DFT results

Compound & Symmetry & Functional & Modulus of rigidity [GPa] & Young's modulus E [GPa] \\
\hline
Ti3O4 & P-1 & r2SCAN+U & 75 & 191 \\
Li2Ru4Ga3 & I4/mmm & r2SCAN+rVV10 & 47 & 118 \\
CuAl2-type dichromium boride & - & PBEsol & 200 & 495 \\
Pt2AlGe & P2_1/c & PBEsol & 62 & 165 \\
LiNi16IrO18 & Cm & r2SCAN+U & 97 & 251 \\
V2CH2 & P-3m1 & r2SCAN & 141 & 351 \\
YBiSc2S6 & R3 & r2SCAN & 31 & 81 \\
LiMg2Ni3Al2 & P4/mmm & r2SCAN & 41 & 101 \\
Zr35Po & P-6m2 & r2SCAN & 35 & 94 \\
K7Sc2In7O16 & R3m & r2SCAN & 49 & 123 \\
GaB26As27 & F-43m & r2SCAN & 129 & 295 \\
Ca2Al2O5 & Ima2 & r2SCAN & 85 & 217 \\
ordered Hg0.25Zn3.75Ga0.5Al0.5S4Cl3 & P-4 & r2SCAN+rVV10 & 19 & 47 \\
Sc2Fe3Co & P4332 & r2SCAN & 74 & 186 \\
Lu2PtSi3 & P6/mmm & r2SCAN & 72 & 182 \\
CaMg3O4 & R-3m & r2SCAN & 108 & 261 \\
PdSiO3 & R-3 & r2SCAN & 36 & 96 \\
Hf2Nb4Ge6Sb5Te & P4mm & r2SCAN & 79 & 193 \\
BaCaZn & Cmcm & r2SCAN & 10 & 25 \\
Cs6NbSb3 & P2_1/m & r2SCAN+rVV10 & 8 & 21 \\
Sr2MnCu2N & Cmmm & r2SCAN & 34 & 85 \\
Li2Ba2AgAsTe2 & P6_3/mmc & r2SCAN+rVV10 & 24 & 59 \\
NdPtSb & F-43m & r2SCAN & 42 & 112 \\
Ca3CdSe3S & Pm-3m & r2SCAN & 35 & 88 \\
thallium metaniobate & P2_1/c & r2SCAN+rVV10 & 29 & 73 \\
LaThB4C2 & Pbam & r2SCAN & 117 & 287 \\
Pt3AgSn6 & I4/mmm & r2SCAN & 33 & 90 \\
Gd16Si8O39 & P1 & r2SCAN & 57 & 148 \\
CsIr10Zn4Al4As2 & P4/mmm & r2SCAN & 67 & 165 \\
Fe3Co14Ni6B6 & R-3m & r2SCAN & 106 & 277 \\
ScTi3Sn7SbO16 & P1 & r2SCAN & 19 & 51 \\
ordered CdSe0.25S0.75 & Pmn2_1 & r2SCAN & 16 & 45 \\